DFT results

LaYbH2O4 (space group Pm, #6), (100)-plane biaxial strain: -0.8%
functional: r2SCAN+rVV10
remark: 4f levels left out
E(ε) − E(0): 0.973 meV/atom
mean in-plane stress σ_∥ (positive = tensile): -1.506 GPa

ordered Mg0.25Cd0.25Hg0.5Se (space group I-42m, #121), (110)-plane biaxial strain: +2%
functional: SevenNet-0 (machine-learned potential)
E(ε) − E(0): 4.658 meV/atom
mean in-plane stress σ_∥ (positive = tensile): 1.264 GPa